[HSE06+SOC] Si0.0625Ge0.9375/Si0.53125Ge0.46875 heterojunction grown on Si0.25Ge0.75(001): electron barrier from the first layer into the second = -0.338 eV, hole barrier from the first layer into the second = 0.367 eV, computed first layer's gap = 0.778 eV, computed second layer's gap = 0.807 eV
[HSE06+SOC] MgSe0.1875Te0.8125/In0.3125Al0.6875Sb on MgSe0.1875Te0.8125(110): hole barrier from the first layer into the second = -1.493 eV, computed first layer's gap = 2.877 eV, computed second layer's gap = 1.146 eV
[r2SCAN with hybrid band edges] amorphous Sc0.8Zn0.2O1.4 on GaN (remark: a learned potential made the glass; this method failed a lab check: barrier for electrons): electron barrier = 1.41 eV
[r2SCAN with HSE06 band edges] InGaP2(001) covered by Ta2Co (remark: this method failed its lab check): electron barrier = 0.87 eV, hole barrier = 0.87 eV
[r2SCAN with HSE06 band edges] Al2O3/Re3W interface (remark: a learned potential made the glass; doubtful): hole barrier = 4.22 eV
[r2SCAN+rVV10 with HSE06 band edges] Fm-3m MgS(100) on Cmc21 SrBi2Ta2O9(100): valence offset (film less substrate) = 1.35 eV, conduction offset (film less substrate) = 1.45 eV
[r2SCAN+rVV10] Ag(001) coating on LiYF4(112): spacing = 2.28 Å
[r2SCAN with HSE06 band edges] ZrO2/Ta3Si interface (remark: a learned potential made the glass; doubtful): hole barrier = 3.874 eV